First-principles data

HfBe2 (#191) was studied in r²SCAN, where its ΔEf equals -0.20 eV per atom. YNi3P2 (#12) was studied in r²SCAN, where its ΔEf equals -0.98 eV per atom. NbSeS (#58) was studied in r2SCAN+rVV10, where its ΔEf equals -1.12 eV per atom. A neutral missing oxygen atom in Ag2HgO2 (#96) was studied in r²SCAN, where its total magnetic moment change ΔM upon vacancy formation equals 0.00 Bohr magnetons. Within HSE, Sc7NbN8 (#225) is found to have a computed band gap of 0.00 eV. the ZrAgZn (001) surface (#129) was studied in r²SCAN, where its WF equals 3.61 eV. Ag2MgGeTe4 (#82) was studied in r²SCAN, where its mean atomic volume equals 31.9 Å^3/atom. Sr15HgCo8Nb8O48 (#82) was studied in r2SCAN+U, where its mass density equals 6.21 g/cc and its signed distance to the hull of all other phases (positive above) equals 19 meV per atom.